ωB97X-D3(BJ) predicts that the reactant complex of the gas-phase reaction Hf(CH3)2Cp2 + Si(OH)3(Si(OH)3) → Hf(Si(OH)3)(CH3)Cp2 + Si(OH)3(CH3) (singlet; second reactant: a molecular model of an oxygen vacancy, which is an Si-Si bond; surface modeled: silica) has a d(Hf–C) for the bond broken by the reaction of 2.27 Å, a Mayer bond index of the Hf-C bond that the reaction cleaves of 1.01, a length of the silicon–silicon bond that breaks during the reaction of 2.32 Å, a Mayer bond order of the Si-Si bond cleaved in the reaction of 0.88, a Hf–Si distance (bond formed in the reaction) of 5.05 Å and a MBO of the Hf–Si bond that forms in the reaction of 0.00.
ωB97X-D3(BJ) gives the reactant complex of the gas-phase reaction Hf(CH3O)3Cp + SiH(OSiH3)3 → Hf(Si(OSiH3)3)(CH3O)3 + CpH (singlet; second reactant: a molecular model of a hydride; surface modeled: silica) a d(Hf–C) for the bond broken by the reaction of 2.49 Å, a Mayer bond index of the Hf-C bond that the reaction cleaves of 1.74, a d(H–Si) for the bond broken by the reaction of 1.47 Å, a Mayer bond index of the H-Si bond that the reaction cleaves of 0.97, a Hf–Si distance (bond formed in the reaction) of 3.41 Å and a MBO of the Hf–Si bond that forms in the reaction of 0.02.